- SnF3 (C2/c, monoclinic): DFT-r2SCAN electron density of states mass 1.1 m_e, effective density of conduction states at 300 K 2.7e+19 per cm³, distance to the next conduction band 0.50 eV, hole mass 4.8 m_e, hole density of states mass 9.2 m_e, effective density of valence states at 300 K 7e+20 per cm³
- Rb2MnSnS4 (I-4): r2SCAN+rVV10 electron density of states mass 2.5 m_e, effective density of conduction states at 300 K 9.9e+19 per cm³, distance to the next conduction band of its spin 0.16 eV, hole mass 13 m_e, hole density of states mass 10 m_e, effective density of valence states at 300 K 8.1e+20 per cm³
- Ba3Al(BO3)3 (R-3, rhombohedral): DFT-r2SCAN electron density of states mass 1.1 m_e, effective density of conduction states at 300 K 2.9e+19 per cm³, distance to the next conduction band 0.12 eV, hole mass 6.0 m_e, hole density of states mass 9.0 m_e, effective density of valence states at 300 K 6.8e+20 per cm³
- C25H31O2Rh (P1, triclinic): r2SCAN+rVV10 electron density of states mass 18 m_e, effective density of conduction states at 300 K 1.9e+21 per cm³, distance to the next conduction band 0.92 eV, hole density of states mass 24 m_e, effective density of valence states at 300 K 2.9e+21 per cm³, distance to the next valence band 0.54 eV
- Na2Ag2HfSe4 (C2/m): DFT-r2SCAN electron density of states mass 1.1 m_e, effective density of conduction states at 300 K 3e+19 per cm³, distance to the next conduction band 0.65 eV, hole mass 0.55 m_e, hole density of states mass 0.95 m_e, effective density of valence states at 300 K 2.3e+19 per cm³
- Cs2CePu2Se6 (C2/m, monoclinic): r2SCAN+rVV10 electron density of states mass 7.3 m_e, effective density of conduction states at 300 K 4.9e+20 per cm³, distance to the next conduction band of its spin 0.01 eV, distance to the conduction bottom of the other spin 0.42 eV, hole density of states mass 17 m_e, effective density of valence states at 300 K 1.7e+21 per cm³
- C10H14MgN4O8 (P-1, triclinic): r2SCAN+rVV10 electron density of states mass 6.6 m_e, effective density of conduction states at 300 K 4.3e+20 per cm³, distance to the next conduction band 0.02 eV, hole mass 16 m_e, hole density of states mass 17 m_e, effective density of valence states at 300 K 1.8e+21 per cm³
- Ni3OF5 (Pmn21): r2SCAN+U electron density of states mass 28 m_e, effective density of conduction states at 300 K 3.8e+21 per cm³, distance to the next conduction band of its spin 0.00 eV, hole mass 4.0 m_e, hole density of states mass 4.1 m_e, effective density of valence states at 300 K 2.1e+20 per cm³
- SrWON2 (P1, triclinic): DFT-r2SCAN electron density of states mass 1.4 m_e, effective density of conduction states at 300 K 4.3e+19 per cm³, distance to the next conduction band 0.61 eV, hole mass 1.1 m_e, hole density of states mass 2.4 m_e, effective density of valence states at 300 K 9.3e+19 per cm³
- Mg2NbN3 (C2/c): DFT-r2SCAN electron density of states mass 1.2 m_e, effective density of conduction states at 300 K 3.3e+19 per cm³, distance to the next conduction band 1.20 eV, hole mass 0.72 m_e, hole density of states mass 0.76 m_e, effective density of valence states at 300 K 1.6e+19 per cm³
- RbBa2Mg2F9 (R3m, rhombohedral): DFT-r2SCAN electron density of states mass 0.49 m_e, effective density of conduction states at 300 K 8.6e+18 per cm³, distance to the next conduction band 0.41 eV, hole mass 8.7 m_e, hole density of states mass 19 m_e, effective density of valence states at 300 K 2.1e+21 per cm³
- K3Cu3As2 (R-3m, rhombohedral): DFT-r2SCAN electron density of states mass 1.3 m_e, effective density of conduction states at 300 K 3.8e+19 per cm³, distance to the next conduction band 0.62 eV, hole mass 1.3 m_e, hole density of states mass 2.4 m_e, effective density of valence states at 300 K 9.3e+19 per cm³
- Tl2FeVF6 (I4/mmm, tetragonal): r2SCAN+U electron density of states mass 0.70 m_e, effective density of conduction states at 300 K 1.5e+19 per cm³, distance to the next conduction band of its spin 0.10 eV, hole density of states mass 21 m_e, effective density of valence states at 300 K 2.5e+21 per cm³, distance to the next valence band of its spin 0.02 eV
- RbTlSe (P2_1/m, monoclinic): r2SCAN+rVV10 electron density of states mass 0.52 m_e, effective density of conduction states at 300 K 9.3e+18 per cm³, distance to the next conduction band 0.86 eV, hole mass 1.1 m_e, hole density of states mass 2.3 m_e, effective density of valence states at 300 K 8.7e+19 per cm³
- SbPoCl (P3m1, trigonal): r2SCAN+rVV10 electron density of states mass 0.13 m_e, effective density of conduction states at 300 K 1.1e+18 per cm³, distance to the next conduction band 0.98 eV, hole mass 0.31 m_e, hole density of states mass 0.28 m_e, effective density of valence states at 300 K 3.8e+18 per cm³
- Ca4Th3PuN8 (R-3m): DFT-r2SCAN electron density of states mass 8.9 m_e, effective density of conduction states at 300 K 6.7e+20 per cm³, distance to the next conduction band of its spin 0.08 eV, distance to the conduction bottom of the other spin 0.25 eV, hole mass 0.77 m_e, hole density of states mass 0.68 m_e
- TlPa(BO3)2 (C2/c, monoclinic): DFT-r2SCAN electron density of states mass 27 m_e, effective density of conduction states at 300 K 3.6e+21 per cm³, distance to the next conduction band 0.00 eV, hole mass 4.9 m_e, hole density of states mass 8.4 m_e, effective density of valence states at 300 K 6.1e+20 per cm³
- NaHg2O2Cl (P6_222, hexagonal): DFT-r2SCAN electron density of states mass 0.64 m_e, effective density of conduction states at 300 K 1.3e+19 per cm³, distance to the next conduction band 0.59 eV, hole mass 3.3 m_e, hole density of states mass 4.3 m_e, effective density of valence states at 300 K 2.2e+20 per cm³
- CsRu(NH3)6(ClO4)2Cl2 (R-3, rhombohedral): r2SCAN+rVV10 electron density of states mass 20 m_e, effective density of conduction states at 300 K 2.2e+21 per cm³, distance to the next conduction band of its spin 3.23 eV, distance to the conduction bottom of the other spin 2.95 eV, hole density of states mass 19 m_e, effective density of valence states at 300 K 2.1e+21 per cm³
- RbB3O5 (rubidium triborate) (P2_12_12_1, orthorhombic): DFT-r2SCAN electron density of states mass 0.60 m_e, effective density of conduction states at 300 K 1.2e+19 per cm³, distance to the next conduction band 1.03 eV, hole mass 11 m_e, hole density of states mass 14 m_e, effective density of valence states at 300 K 1.3e+21 per cm³
- Zr4O5N2 (P1): DFT-r2SCAN electron density of states mass 0.98 m_e, effective density of conduction states at 300 K 2.4e+19 per cm³, distance to the next conduction band 0.22 eV, hole mass 2.0 m_e, hole density of states mass 2.1 m_e, effective density of valence states at 300 K 7.7e+19 per cm³
- Li2BaPaF8 (I-4, tetragonal): DFT-r2SCAN electron density of states mass 25 m_e, effective density of conduction states at 300 K 3.1e+21 per cm³, distance to the next conduction band of its spin 0.15 eV, distance to the conduction bottom of the other spin 0.66 eV, hole density of states mass 25 m_e, effective density of valence states at 300 K 3.2e+21 per cm³
- C8H20Ga2O2 (P-1, triclinic): r2SCAN+rVV10 electron density of states mass 0.77 m_e, effective density of conduction states at 300 K 1.7e+19 per cm³, distance to the next conduction band 0.63 eV, hole mass 7.8 m_e, hole density of states mass 6.4 m_e, effective density of valence states at 300 K 4e+20 per cm³
- RbSeH (P2_1/m, monoclinic): r2SCAN+rVV10 electron density of states mass 0.36 m_e, effective density of conduction states at 300 K 5.4e+18 per cm³, distance to the next conduction band 0.44 eV, hole mass 1.7 m_e, hole density of states mass 2.1 m_e, effective density of valence states at 300 K 7.7e+19 per cm³